First-principles data

r2SCAN ΔSCF predicts that Cl on Se's site next to interstitial H in 2H-WSe2 (space group P63/mmc) (2H polytype, at the measured lattice, charge 0, atom: Se with 3 W at 2.50 to 2.54 Å, 3.8 Å from the defect) (remark: such values missed their lab check, which had only other elements) has a Se 3d core-level binding energy shift from the defect-free crystal of -0.12 eV, an initial-state component of the selenium 3d XPS chemical shift, referenced to the defect-free host of -0.11 eV and a final-state contribution to the Se 3d core-level shift relative to the perfect crystal of -0.01 eV. HSE06 ΔSCF on r2SCAN geometries predicts that a defect pair of substitutional As and substitutional Se in silicon (charge +1, atom: Se with 3 Si at 2.39 Å, part of the defect) (remark: such values missed their lab check, which had only other elements; one k-point can split like atoms by about 0.3 eV; less sure, as charge may have moved towards the hole) has a Se 3d BE shift referenced to the selenium-on-silicon defect with charge 0 of 0.07 eV.